We ran optB88-vdW on Ba₃Au₂Zn₂P₄ (P-3m1) (-3% (0001) biaxial strain, out-of-plane dimension fixed) and found that its density of states within about 0.4 eV of the Fermi level is 0.180 states/eV per atom.
When PdNiCuSn (Pmmm) is calculated with hybrid DFT (HSE06) (remark: without LO-TO splitting), the top optical phonon is 224 cm-1.
We ran MACE-MPA-0 (machine-learned potential) on Pd₅Cu (P-62m) and found that its volume is 15 Å³/atom.
We ran TM on C₉H₇As₃ (P-1) (pressure: 2 GPa) and found that its calculated smallest direct gap is 0.707 eV.
When U₂NiHgSn₂ (P-6m2) is calculated with DFT (r2SCAN) (remark: doubtful), the energy of formation is -0.1 eV/atom.
We ran DFT (r2SCAN) on BaCaPb (Pnma) (-0.5% biaxial strain in the (100) plane) and found that its longest distance from Ca to its first shell of neighbours is 3.319 Å and its strain normal to the (100) plane is 0.319 %.
When CoInAlSe4 (I-4) is calculated with hybrid DFT (HSE06), the density is 4.689 g/cm³, the mean distance to the nearest neighbour is 2.435 Å, the lattice constant a is 5.769 Å, the lattice constant c is 10.99 Å and the mean distance from the Co site to its 4 nearest neighbours is 2.459 Å.
When TiCuB (P-3m1) is calculated with MACE-MPA-0 (machine-learned potential), the energy of formation is -0.5 eV/atom.